DFT results

Na1 Ni1 O2 in P2/c, at the lattice parameters of NaMnO2
functional: PBEsol
net moment: 0.00 μB/atom

Fe1 Sn1 Te4 Tl2 in I-42m
functional: r2SCAN
net moment: 0.00 μB/atom

Co7 Ni5 in Pmm2
functional: HSE06
remark: doubtful: the cell isn't fully relaxed
net moment: 1.59 μB/atom

Eu1 La1 O6 Ti2 in P4/mmm
functional: HSE06
net moment: 0.72 μB/atom

Na1 O3 Ru1 in R-3c
functional: r2SCAN
remark: not the ground state; doubtful
net moment: 0.41 μB/atom

Ag4 Fe1 Lu5 in P4/mmm
functional: PBEsol
net moment: 0.10 μB/atom

Mg3 O8 V2 Zn1 in R-3m, -2.4% uniaxial deformation along [0001]
functional: HSE06
net moment: 0.14 μB/atom

Fe1 K3 O4 in I4/mmm
functional: LDA
net moment: 0.60 μB/atom

Fe3Mn3Pt2Ni2 in Pm
functional: PBEsol
net moment: 1.60 μB/atom

Co5 Ge3 in Cmmm, (010)-plane biaxial strain: +1.2%
functional: r2SCAN
net moment: 0.25 μB/atom

Ga1 Gd1 Rh1 in Cmcm
functional: r2SCAN
net moment: 2.46 μB/atom

Fe6 Ga2 N1 in Fm-3m
functional: WC
net moment: 1.08 μB/atom

Mn2Fe3Pt2Ni in Pmm2, at 6 GPa
functional: PBEsol
remark: not the ground state; doubtful: it relaxed to a cell whose proportions differ from the given one's by over 8%
net moment: 0.85 μB/atom

Cr1 H1 O3 Sr2 in Immm
functional: r2SCAN
remark: not the ground state
net moment: 0.43 μB/atom

CrO in P42/mmc, -1.6% biaxial strain in the (001) plane
functional: PBEsol
net moment: 0.00 μB/atom

Co1 Fe1 Pt2 in P4/mmm
functional: PBEsol
net moment: 1.36 μB/atom

Pu1 Sn2 in Cmmm
functional: optB86b-vdW
net moment: 0.00 μB/atom

Cl3 K1 Ni1 in Pm-3m, at the lattice parameters of KHgCl3
functional: SCAN+rVV10
net moment: 0.40 μB/atom

karelianite (V2O3), (11-20)-plane biaxial strain: -0.5%
functional: LDA
net moment: 0.45 μB/atom

Fe1 Ni6 Sb1 in P4/mmm
functional: PBEsol
net moment: 0.65 μB/atom

VSn3Se8 in P2/m
functional: rev-vdW-DF2
net moment: 0.07 μB/atom

Cl6 In2 Na1 Ti1 in R-3
functional: BLYP
net moment: 0.10 μB/atom

Fe3 Ni1 Si4 in R3
functional: vdW-DF2
net moment: 0.25 μB/atom

Co2PtPd in P4/mmm, -0.5% uniaxial strain along [001]
functional: HSE06
net moment: 1.23 μB/atom